| Crystal | Space group | System | Functional | Remark | Result |
|---|---|---|---|---|---|
| InP | - | (H_i–Sn_In) defect complex, minimum-energy configuration at every charge state | r²SCAN | the pair may not be bound | lowest principal value of the elastic dipole (positive if it expands the crystal) (charge +2, Fermi level at the valence band top) 6.2 eV; middle principal value of the elastic dipole (positive if it expands the crystal) (charge +2, Fermi level at the valence band top) 6.4 eV; highest principal value of the elastic dipole (positive if it expands the crystal) (charge +2, Fermi level at the valence band top) 9.6 eV |
| surface reaction Ir(cyclo[C(CH2)CHCHCHCH])(cod)(ads) → Ir(cod)(ads) + cyclo[C(CH2)CHCHCHCH](ads) on Ir(100) | - | cod: 1,5-cyclooctadiene | harmonic transition-state theory on optB88-vdW//rev-vdW-DF2 | the same calculation in rev-vdW-DF2 missed its lab check on barriers | log10 of the backward rate constant in s⁻¹ (300 °C, per site at unit coverages) -0.2 |
| HfAl2O5 glass | - | one Ne atom, lowest-energy solute site in one amorphous cell, centred 2.23 Å from the nearest atom of the solute-free host, minimum solute–host separation r(Ne–O) = 2.37 Å | PBE0-D3(BJ) on r2SCAN+rVV10 geometries | not checked against measurements; a learned potential made the glass | solution energy (from the free gas, negative if bound) 0.76 eV |
| the second transition state in the aqueous cleavage of the Si-Ge bond of Si(OH)3-Ge(SiH3)3 (a cluster model of SiGe) by HF | - | 3 further explicit waters, etchant at 1 mol/L, associative path; at this point: Si-Ge breaks | ωB97M-V/SMD//B3LYP-D4 | - | Si-Ge Wiberg bond order (bond to the leaving group) 0.40; intrinsic atomic orbital charge on the central Si 1.84 e; intrinsic atomic orbital charge on the leaving Ge -0.57 e |
| β-Si3N4 | #176 | point defect Ta_i, net spin moment: 2 μB for charge +3, 3 μB for charge +2 | DD-r2SCAN | such barriers missed their lab check, and real ones can be far lower | classical capture barrier from the configuration-coordinate curves (hole capture at charge +2) 0.22 eV; Marcus capture barrier (hole capture at charge +2) 0.22 eV |
| the aqueous cleavage of the Si-O bond of Si(CH3)2-O in the ring Si(CH3)2O(SiH2O)3 (a cluster model of a low-k organosilicate) by F⁻ | - | 3 further explicit waters, etchant at 1 mol/L, associative path | ωB97M-V/C-PCM//B3LYP-D4 | this method missed its lab check; the change with temperature is unreliable | log10 of the Eyring rate per bond in s⁻¹ (80 °C, 1 mol/L of etchant) -0.3 |
| a-In–Ga–Zn–O with cation ratio In:Ga:Zn = 1:3:6 | - | Ga atom (neighbours O at 1.79, 1.83, 1.89 and 1.93 Å; nearest metal Zn at 3.16 Å; 2.5 Å from the defect) at interstitial H (charge +1; as a hydroxyl; nearest metals Ga at 2.5 Å, Zn at 2.6 Å, In at 3.0 Å, Zn at 3.0 Å and Zn at 3.1 Å) | HSE06 ΔSCF on r2SCAN geometries | not checked against measurements; a learned potential made the glass; without the cell's charged background, about 0.2 eV higher per unit of positive charge | core-level Ga 2p binding-energy shift (relative to its element's mean in the defect-free film) 0.47 eV |
| ferroelectric LiNbO3 | #161 | point defect Fe_Li | HSE06 | less sure for a partly filled d or f shell; a charge may not be stable; the carriers may be the host's own; the host's gap is unsure; this method missed its lab check | transition level above valence band (+5/+4) 0.82 eV; transition level below conduction band (+5/+4) 4.31 eV |
| a-In–Ga–Zn–O with cation ratio In:Ga:Zn = 5:1:3 | - | O atom (bonded to 2 In and 2 Zn; 3.48 Å from the defect) at interstitial H (charge -1; as a hydroxyl; nearest metals Zn at 2.3 Å, In at 2.6 Å, Ga at 2.8 Å, In at 2.9 Å and Zn at 3.0 Å) | r²SCAN | such values missed their lab check; a learned potential made the glass; it may ionize in a larger cell; metals trap two of the electrons, and in HSE06 such forms are almost never as stable as charge +1 | quadrupole coupling C_Q of ¹⁷O 4.03 MHz; field-gradient asymmetry η 0.33 |
| organosilicate glass (SiCOH) with CH3/Si = 1/3 (Si30C10O55H30 model) | - | reaction Si-CH3 + H2S → Si-SH + CH4 of one molecule with one Si-CH3 bond, at one 1.84 Å bond picked for a low product, with the attacked Si bonded to 3 O and 1 C, and the leaving C to 3 H and 1 Si at angles of 110°, 111° and 112° to the bond, before the molecule comes | r2SCAN+rVV10 | the glass is a bond-switching model | Bader charge of the attacked Si 3.15 e; Bader charge of the leaving C -0.78 e |
| monoclinic HfO2(-111) bearing 2.3 terminal OH and 2.3 bridging OH per nm² (hydroxylated) | - | reaction O-H* + SiH2Me2 → O-SiHMe2* + H2 (first ligand exchange), lateral cell size 1.31 nm² | r2SCAN+rVV10 | other bonds change too | change in the cell's outward dipole (at the transition state, from the surface before the step) 0.21 e Å; highest occupied level of the slab (after the step, with any gaseous product gone, relative to vacuum) -6.29 eV; lowest unoccupied level of the slab (after the step, with any gaseous product gone, relative to vacuum) -1.66 eV; change in the cell's outward dipole (after the step, with any gaseous product gone, from the surface before the step) 0.36 e Å |
| SiH3SiHSiH3 adsorbed on Si-terminated RhSi(011) (MnP type, axes b < a < c) carrying 12.6 preadsorbed Si per nm² | - | lateral cell area: 1.58 nm² | optB88-vdW//rev-vdW-DF2 | the same calculation in rev-vdW-DF2 missed its lab check on clean surfaces; an adsorbate has partly split; the search may have missed a lower arrangement of the layer; the clean surface was searched harder than the layer | change in adsorption energy from the clean surface (positive if weaker) 0.62 eV |